Computed values

According to PBEsol, a stack of monoclinic HfO2(001) between Ti3AlC(001) electrodes (IF1) (remark: one small model of the interface; the same calculation in HSE06 failed its lab check) has an electron barrier from the Fermi level to the oxide's CBM of 0.41 eV.
At the ωB97M-V without VV10//ωB97X-D3(BJ) level, gaseous GaMe3(NMe3) (name: trimethyl(trimethylamine)gallium) shows a dipole moment of 4.19 D.
According to HSE06, regular In–O bond near the interface between amorphous InGaZnO4 and amorphous Al2O3 on top of it (2.0 Å into the amorphous InGaZnO4 from interface 1, total charge 0, reaction: In-O + NH3 → In-NH2 + H-O) (remark: one path at one site in one model; the bonds that change differ from those named; an end point may not be fully relaxed; more than one step, with one saddle converged; the path dips below its end; not checked against measurements) has a reverse barrier of 0.55 eV.
At the r²SCAN-D4/SMD//B3LYP-D4 level, the aqueous cleavage of the Si-O bond of SiF-O at a corner of the cage Si4O6, whose other corners bear H (a cluster model of SiO2) by water (pure water, 3 explicit water molecules added, via the associative pathway) (remark: this method missed its lab check; in ωB97M-V/SMD it lies below a neighboring minimum, so is no barrier from that side) shows a Gibbs energy of the third transition state relative to the separated reactants (Si-O breaks and H transfer, 25 °C) of 5.9 kJ/mol.
At the PBE0-D3(BJ)//ωB97X-D3(BJ) level, the gas-phase dissociation O2CH → HCO + O (parent molecule: the neutral radical of the formato ligand) (remark: not checked against measurements) shows a bond dissociation energy at 0 K of 4.40 eV.
At the DD-PBE0 on HSE06 geometries level, Ga_Hf in ordered Hf0.5Zr0.5O2 in No. 7 (polar orthorhombic phase, Hf and Zr in alternate (001) planes, charge 0, spin 1/2, about C1 symmetry, nucleus: Hf with 7 O at 2.02 to 2.36 Å, 2.36 Å from the atom with the most spin) (remark: a lower, rearranged state exists) shows a net spin on the atom (in its Voronoi cell) of -0.010 electrons.
At the DD-r²SCAN level, a Li_Al-C_N pair in 2H-AlN (ground-state configuration in each charge state) (remark: not checked against measurements) shows a relaxation volume (charge -1, Fermi level at the valence band top) of 6.5 Å³, a relaxation volume (charge -1, Fermi level at the conduction band bottom) of -0.5 Å³, a slope of the formation energy with tensile biaxial strain in the (001) plane (charge -1, Fermi level at the valence band top) of -345 meV/% and a slope of the formation energy with tensile strain under uniaxial stress along [100] (charge -1, Fermi level at the valence band top) of -123 meV/%.
According to rev-vdW-DF2, free-standing 1T-HfSe2 monolayer with Zr at the Hf site has a most stable charge with Fermi level in mid gap of 0.00 e.
According to r²SCAN-D4//ωB97X-D3(BJ), the gas-phase dissociative ionization e⁻ + HO2 → O2 + H⁺ + 2 e⁻ (parent molecule: hydroperoxyl radical) (remark: not checked against measurements) has a thermochemical threshold energy at 0 K of 15.48 eV.
At the harmonic transition-state theory on r²SCAN+rVV10//rev-vdW-DF2 level, the reaction SiH2Cl2* → SiH2Cl* + Cl* on Si-terminated C54-TiSi2(111) precovered with 3.7 N(CH3)2 per nm² (1.36 nm² cell) (remark: the same calculation in rev-vdW-DF2 missed its lab check on clean surfaces' barriers; an adsorbed state may be short-lived; it may split as it lands; the layer rearranges into a higher form than its reference, and a lower one may exist) shows a log10 of the forward rate constant in s⁻¹ (200 °C) of 0.0, a log10 of the forward rate constant in s⁻¹ (300 °C) of 2.0 and a log10 of the forward rate constant in s⁻¹ (400 °C) of 3.4.
At the LAK on r²SCAN geometries level, an O atom (bonded to 3 Ga at 1.89 to 1.97 Å) in amorphous mixed oxide of indium, gallium and zinc in the atomic proportions 1:4:1 (melt-quench model no. 2, without defects) (remark: such values missed their lab check; a learned potential made the glass) shows a quadrupole coupling C_Q of ¹⁷O of 3.28 MHz.
According to r²SCAN+rVV10, initially bare RuAl(110), after adsorbing 8.0 O per nm² (1.00 nm² cell) (remark: a rebuilt layer, which a real surface needn't reach; r2SCAN+rVV10's magnetism here may be an artefact) has a number of broken back bonds in the cell of 28.